DFT results

the Σ5 (310)[001] symmetric tilt grain boundary in fcc Cu, pulled along its normal at 0 K with the lateral lattice held, 40-site bicrystal 3.6 Å across at its narrowest with boundaries 12 Å apart, 520 eV cutoff, strain counted from the clean bicrystal's length
functional: r2SCAN meta-GGA
distance between the Cu-Cu neighbours that the load stretches most (at 0% strain): 2.89 Å
radius of the largest void, to the nearest nucleus (at 0% strain): 2.0 Å